Within r²SCAN, a thin film exposing the (100) face of Hf1 O2 (film thickness ~7 Å) is found to have an E_vac − E_CBM of 1.83 eV. Within PBE+D3(BJ), a sheet of HfSSe [P3m1] (2 layers) is found to have an E_vac − E_CBM of 5.06 eV. The (11-20) facet of Ge7 K1 Na1 [P3m1] (9.4 Å slab) was studied in GGA-PBE, where its E_vac − E_CBM equals 2.89 eV. Within GGA-PBE, the (001) surface of LuTaO4 [P2/c] (10.5 Å film) is found to have an E_vac − E_CBM of 3.05 eV. The (11-20) facet of Na1 Sb1 Te2 [P3m1] (15.6 Å slab) was studied in r²SCAN (remark: doubtful: the cells may differ in a second way, such as a distortion that only some of them made, so their differences needn't come from the stated change), where its E_vac − E_CBM equals 4.17 eV. Experiment gives PbTe (cubic, Fm-3m) an electron affinity of 4.6 eV (298 K). Within GGA-PBE, the (001) facet of rock-salt PbTe (12.9 Å slab) is found to have an E_vac − E_CBM of 3.62 eV. The (11-20) facet of ordered AlP0.4As0.6 [R3m] (8.0 Å slab) was studied in vdW-DF2, where its E_vac − E_CBM equals 4.07 eV. Within r²SCAN+rVV10, the (100) facet of Cu1 F8 Rh1 [Imm2] (6.2 Å slab) is found to have an E_vac − E_CBM of 8.88 eV.